Calculated properties

hexagonal La2O3 [P-3m1, trigonal], hafnium-oxygen pair (Hf(La)–O(i)), charge +2, spin 1/2, about C1 symmetry, nucleus: La with 7 O at 2.35 to 2.75 Å, 2.75 Å from the atom with the most spin
functional: r2SCAN on HSE06 geometries
spin density integrated over the atom's Voronoi cell: -0.008 electrons

w-AlN, oxygen-scandium pair (ON–ScAl), charge -1, Cs symmetry, atom: the defect's O, with 3 Al and 1 Sc as neighbours
functional: r2SCAN meta-GGA
Einstein frequency along the stiffest axis (all other atoms fixed): 720 1/cm
Einstein wavenumber along the intermediate principal axis (all other atoms fixed): 553 1/cm
ν̃_E (softest axis, all other atoms fixed): 461 1/cm

Si0.5Ge0.5(100) decorated with OH on each dimer's Si atom and H on its Ge atom, zigzag along the row, band of the bend of OH bonded to Si (mixed with the Si-O stretch of OH bonded to Si; motion of the slab's own bonds; one mode per cell) at the reacting site before the step O-H* + Hf(NMe2)4 → O-Hf(NMe2)3* + HNMe2, slab model with a cell area of 1.2 nm²
functional: r2SCAN+rVV10
remark: not checked against measurements; one random arrangement of the alloy
absolute IR intensity A per cell (E-field perpendicular to the surface): 4.9 km/mol

monoclinic ZrO2 [P21/c], N on O's site next to Sc on Zr's site, charge +4, at a 3-fold site of O, C1 symmetry, local vibrational mode: the 2nd highest of 2
functional: r2SCAN meta-GGA
remark: its lab check passed, but had no case like this; the structure may be metastable in r2SCAN
change in harmonic vibrational frequency on ¹⁵N labelling of the ¹⁴N atom of the defect: -18.4 1/cm
change in harmonic vibrational frequency on ¹⁸O labelling of one ¹⁶O lying 1.40 Å from the N of the defect: -8.0 1/cm

otherwise hydrogen-terminated 4H-SiC(11-20) surface, band of the bend of SiH bonded to three C (6 modes per cell) beside the reacting site before the step SiH4(g) → SiH3* + H* (at two bonded surface atoms (bare Si and bare C)), slab model with a cell area of 1.1 nm²
functional: r2SCAN+rVV10
remark: less sure, as it couples to atoms that were held
lowest harmonic normal-mode frequency within the band: 771 1/cm
max. harmonic freq. in the band: 843 1/cm
harmonic infrared absorption frequency for surface-normal polarisation: 787 1/cm
harmonic vibrational wavenumber for polarisation in the surface plane: 803 1/cm

Ti(NMe2)4 adsorbed on Ge(100)-(2×1), with one OH and one H on each dimer, and every OH on the same side of the row, coverage 0.78 per nm², reacted: split into TiC6H19N3O (with OH from the surface, unbound) and C2H6N (on Ge), 1 Ti-N bond opened
functional: HSE06-D3//r2SCAN+rVV10
remark: not checked against measurements; other products may be lower
reactive chemisorption energy, gas-phase reference (negative = exothermic): -1.43 eV

monoclinic HfO2 [P21/c], In on Hf's site next to a vacancy of O, in its lowest form at each charge
functional: HSEsol
remark: not checked against measurements
relaxation volume (charge state +1, electron reservoir at the VBM): 1.1 Å^3
Ω_rel for q = +1 with EF at the conduction-band minimum: 2.9 Å^3
biaxial strain coefficient of the formation energy ((001) plane, tensile strain positive) in charge state +1, Fermi energy at the valence-band maximum: 0 meV/%
strain derivative of the defect formation energy under uniaxial tension along [100], charge state +1, Fermi level at the VBM: 14 meV/%

a free-standing (011) film of 12 cation layers cut from polar orthorhombic (Pca21) Hf0.5Zr0.5O2, polar axis c, Hf and Zr in alternate planes, with 3 H2O taken up on each face and 1 × (H⁺ taken off on the positive face and H⁺ added on the negative face) per 37 Å² cell
functional: one-shot HSE06 on r2SCAN+rVV10 orbitals and geometries
remark: not checked against measurements
surface formation energy (mean of both faces, relative to the crystal and free H2O at 0 K): -0.07 J m-2

initially bare amorphous InGaZnO4, then modified (O replaced by 2 F: 7.7 per nm²), recoil ejection of In from the surface, kick along the outward normal to the In atom, which has 2 In-O and 4 In-F bonds to the surface and lies 1.78 Å below the highest atom, 1.16 nm² cell at 0 K
functional: r2SCAN meta-GGA
remark: a learned potential made the glass; on a coarse k-mesh that may miss the band edges
calculated pre-recoil slab bandgap: 2.06 eV

Ga-doped MgZnO2 (Pmc2₁), 6.25% Ga_Mg, 1.3×10²¹ cm⁻³, atomically ordered alloy, neutral dopants on a regular lattice, r2SCAN cell of the dopant-free crystal, SOC off
functional: LAK on r2SCAN geometries
remark: not checked against measurements
doping-induced valence band edge shift (aligned at the host cores): -0.042 eV
unfolded spectral weight of the valence band maximum: 97 %
Ga contribution to the valence band maximum: 0.2 %
CBM shift upon doping, with host-core alignment: -0.159 eV
fraction of spectral weight preserved at the conduction band edge: 97 %
Ga share of the CB edge: 4.0 %

Ni [Fm-3m, cubic], suspended (111)-oriented film, 3 nm in thickness,, conduction along [1-21] at 300 K, 15 atomic planes thick
functional: GGA-PBEsol
remark: not checked against measurements
conductance per unit width in the ballistic limit: 59.8 G₀/nm
ballistic Landauer conductance per cross-sectional area G/A: 1.54 ×10¹⁵ S/m²
specific ballistic conductance (G/A) divided by its bulk value: 0.815
ratio of electrical conductivity to that of the bulk for a common constant relaxation time: 0.811
relative contribution of the majority spin channel to the total ballistic conductance: 31 %

PtSe2/Al2Se3 heterobilayer with polar α-In2Se3-type Al2Se3, cells: 1×1 on 1×1, polar layer: strained to match, dipole toward PtSe2, fourfold side at the interface
functional: r2SCAN+rVV10
remark: not checked against measurements
calculated Eg: 0.52 eV

ZrN [Fm-3m, cubic], (110)[1-10] shear superimposed on a constant hydrostatic tensile stress of 2 GPa, other stress components relaxed, stress and strain relative to the hydrostatic state
functional: r2SCAN meta-GGA
enthalpy change on shearing to 1.4% strain at constant pressure: 1.5 meV per atom
enthalpy change on shearing to 3.5% strain at constant pressure: 9.4 meV per atom
enthalpy change on shearing to 7% strain at constant pressure: 37.4 meV per atom
enthalpy change on shearing to 10.5% strain at constant pressure: 82.2 meV per atom

diamond cubic Si [Fd-3m], Ga on Si's site next to interstitial Cr, charge +1, spin 2, about Cs symmetry, nucleus: Si with 4 Si at 2.33 to 2.36 Å, 4.88 Å from the atom with the most spin
functional: HSE06 hybrid DFT
remark: the isotropic part lacks core polarization
eigenvalue of A(²⁹Si) closest to zero: -5.73 MHz
middle principal silicon-29 HFC value by magnitude: -5.73 MHz
largest-magnitude principal component of A(²⁹Si): -7.80 MHz

Si–N bond cleavage by aqueous OH⁻ in the silicon nitride cluster model SiF3-NHSi(NH2)3, explicit solvation by 3 further H2O, 1 mol dm⁻³ etchant, associative mechanism as an alternative to the lowest route found
functional: PBE0-D3(BJ)/SMD//B3LYP-D4
remark: this method missed its lab check; ωB97M-V's Si-N barriers are far below those from measured etch rates
Gibbs energy of activation at 25 °C taken as the largest increase from the reactants or any preceding minimum: 56.0 kJ mol⁻¹

Ta-substituted cubic SrTiO3 (Pm-3m) ([Ta] = 1.0×10²¹ cm⁻³, 6.25% of Ti sites), periodically doped with neutral impurities, r2SCAN cell parameters from before doping, excluding SOC
functional: r2SCAN meta-GGA
remark: not checked against measurements; forms that distort the whole host were lower
n/ND: 1

bare tetragonal W2N(001), of the β-Mo2N type, etch step CCl4(g) → C (on 5 W) + 4 Cl (each on 2 W) (CCl4 breaking its C-Cl bond), 1.46 nm² cell
functional: rev-vdW-DF2//r2SCAN+rVV10
remark: not checked against measurements; its electronic state is in doubt; the surface is metastable, as it has a lower form
reaction energy relative to the separated reactants: -10.31 eV

amorphous oxide of In and Zn in the atomic ratio 2:1, In atom (bonded to 6 O; 3.61 Å from the defect) at an O vacancy (charge +2; the missing O was bonded to 3 In; nearest metals In at 2.3 Å, In at 2.7 Å, In at 2.8 Å, Zn at 2.9 Å and Zn at 3.0 Å)
functional: r2SCAN meta-GGA
remark: not checked against measurements; a learned potential made the glass; includes a lasting rearrangement of the glass; without the cell's charged background, about 0.2 eV higher per unit of positive charge; with the core hole its sign may differ
initial-state In 1s binding energy relative to the average for indium in the defect-free film: -0.09 eV
initial-state In 1s core-level shift (CLS) from the same atom's binding energy in the pristine structure: 0.18 eV

isolated Hf adatom at the A-type step (square microfacet) of Os(0001)
functional: transition-state theory on r2SCAN+rVV10
remark: this method missed its lab check on barriers
edge-diffusion jump rate per path along the base of the step at 25 °C: 0.041 s⁻¹
edge-diffusion jump rate per path along the base of the step at 100 °C: 24 s⁻¹
edge-diffusion jump rate per path along the base of the step at 250 °C: 35000 s⁻¹
edge-diffusion jump rate per path along the base of the step at 400 °C: 2e+06 s⁻¹

bixbyite In2O3 [Ia-3], interstitial N, charge +2, spin 1/2, about C1 symmetry, nucleus: In with 6 O at 2.10 to 2.27 Å, 2.85 Å from the atom with the most spin
functional: DD-PBE0 on HSE06 geometries
remark: the isotropic part lacks core polarization
A_iso(¹¹⁵In): 66.3 MHz
b(¹¹⁵In) (A∥ = a + 2b): 2.70 MHz

MoC [P-6m2, hexagonal], mode I cleavage on (0001), WC prototype, non-planar (stepped) fracture path, in-plane cell vectors 5.82 and 5.82 Å at 60°
functional: r2SCAN meta-GGA
remark: not checked against measurements
relaxed W_sep (two-surface total, lowest-energy r2SCAN geometry found): 6.73 J m-2

TiO2 in the rutile structure with Dy on 1 of the Ti sites and H on 1 of the interstitial sites in 16 formula units, energetically most favorable arrangement found, stress-free (P1), referred to the ideal rutile cell with a ≤ b
functional: PBEsol on r2SCAN+rVV10 geometries
remark: not checked against measurements; the rutile cell can't hold a distortion that may lower it
average BEC of Ti along a: 5.96 e
average Z*bb(Ti): 6.03 e
average c-axis Born charge of titanium: 7.28 e
average BEC of Dy along a: 4.47 e
average Z*bb(Dy): 4.53 e
average c-axis Born charge of dysprosium: 4.92 e

amorphous oxide of Ga and Zn in the atomic ratio 2:1, Ga atom (bonded to 4 O; 3.76 Å from the defect) at an O vacancy holding one H (charge -1; as H on metal; the missing O was bonded to 2 Ga and 1 Zn; nearest metals Ga at 1.6 Å, Zn at 1.8 Å, Ga at 3.1 Å, Zn at 3.4 Å and Ga at 3.5 Å)
functional: r2SCAN meta-GGA
remark: not checked against measurements; a learned potential made the glass; metals trap two of the electrons; without the cell's charged background, about 0.2 eV higher per unit of positive charge; with the core hole its sign may differ
initial-state Ga 1s binding energy relative to the average for gallium in the defect-free film: -0.19 eV
initial-state Ga 1s core-level shift (CLS) from the same atom's binding energy in the pristine structure: 0.00 eV

α-cristobalite SiO2(101) with 4.9 single silanols per nm², reaction Zr-O-H* + GaMe3 → Zr-O-GaMe2* + CH4 (next cycle's ligand exchange; following O-H* + ZrCl4 → O-ZrCl3* + HCl and then O-ZrCl3* + H2O → O-ZrCl2(OH)* + HCl and then O-ZrCl2(OH)* + H2O → O-ZrCl(OH)2* + HCl and then O-ZrCl(OH)2* + H2O → O-Zr(OH)3* + HCl; the grafted Zr is bonded to one O and one OH of the surface), 1.63 nm² cell
functional: transition-state theory on rev-vdW-DF2//r2SCAN+rVV10
remark: r2SCAN+rVV10 missed its lab check on barriers
log10 reaction rate (s⁻¹ per free site, from the gas, 1 Torr, 100 °C): 0.5
log10 reaction rate (s⁻¹ per free site, from the gas, 1 Torr, 200 °C): 0.3
log10 reaction rate (s⁻¹ per free site, from the gas, 1 Torr, 300 °C): 0.2
log10 reaction rate (s⁻¹ per free site, from the gas, 1 Torr, 400 °C): 0.1
log10 of the rate constant (s⁻¹) for reaction from the adsorbed state at 100 °C: 4.2
log10 of the rate constant (s⁻¹) for reaction from the adsorbed state at 200 °C: 6.0

SiO2/Si(001) interface (model 3), Si dangling bond (backed by three Si, a centre of the Pb family) with added Br near the interface, depth in Si = 0.9 Å, relative to interface 1
functional: HISS
remark: one site in one model; shallow levels aren't counted; a lower structure may be missing
q for all EF within the Si band gap: 0.00 e

the bcc Mo(001) / 45.3 O atoms per nm² / bcc Mo(001) junction, listed from the bottom up, close-packed rows parallel
functional: LDA + Landauer transport
remark: the same calculation in r2SCAN missed its lab check on sharp joins of pure metals; an idealized interface; its magnetic state is unsure; a lower structure may exist
specific resistance of the spin-up channel: 25.6 fΩ m²
RA of the spin-down channel alone: 14.0 fΩ m²

polar orthorhombic (Pca21) ZrO2 with Na on 6.25% of the cation sites and compensating vacancies on 4.69% of the O sites, stress-free, one quasi-random Zr30Na2O61 cell, uniform polarization reversal through the tetragonal structure
functional: r2SCAN+rVV10
remark: not checked against measurements; the tetragonal structure is distorted; the reversed state isn't stable
activation energy to reach the tetragonal phase: 16.1 meV per formula unit

the product complex of the gas-phase protolysis ReF6 + (CH3)2NNH2 → Re(CH3N(CH3)NH)F5 + HF, doublet
functional: PBE0-D3(BJ)//ωB97X-D3(BJ)
remark: not checked against measurements; strong spin-orbit coupling is left out
relative enthalpy at 298 K (vs. separated reactants): -137.0 kJ mol⁻¹

amorphous indium gallium zinc oxide with an atomic ratio of In:Ga:Zn = 2:1:3, In atom (bonded to 5 O at 2.02 to 2.31 Å), pristine structure from quench run 7
functional: HSE06 on r2SCAN geometries
remark: such values missed their lab check, which had only other elements; a learned potential made the glass
¹¹⁵In C_Q: -323 MHz

HF2⁻/NH4⁺ etching of the Si-H bond of SiF3-H in water, associative reaction path, 1 M etchant as a preformed complex, 3 added explicit waters
functional: DLPNO-CCSD(T)/CBS//B3LYP-D4 plus ωB97M-V/SMD solvation
remark: this method missed its lab check; in ωB97M-V/SMD it lies below a neighboring minimum, so is no barrier from that side
Gibbs free energy of TS3 (Si-O bond cleavage and H transfer) relative to the separated reactants at 25 °C: -0.6 kJ mol⁻¹

amorphous indium gallium zinc oxide with an atomic ratio of In:Ga:Zn = 1:2:1, Ga atom (bonded to 4 O at 1.79 to 1.95 Å), pristine structure from quench run 6
functional: HSE06 on r2SCAN geometries
remark: such values missed their lab check; a learned potential made the glass
⁷¹Ga quadrupole coupling constant (C_Q): -24.9 MHz

β-Si3N4(0001) with 6.0 F per nm² and 6.0 NH per nm², one impact of a neutral 50 eV Ar atom, perpendicular impact on a slab at 0 K, lateral offsets of 0.15 Å from H lying 0.7 Å above the uppermost host atom and 0.52 Å from N lying 0.2 Å below it, depth positive below that atom
functional: r2SCAN molecular dynamics
remark: one trajectory, not a mean
projectile depth in the 24.1 fs snapshot: -0.48 Å
projectile depth in the 31.7 fs snapshot: 0.12 Å
projectile depth in the 76.2 fs snapshot: 0.96 Å
projectile depth in the 139 fs snapshot: -0.59 Å
projectile depth in the 185.4 fs snapshot: -2.45 Å
projectile depth in the 212.6 fs snapshot: -3.66 Å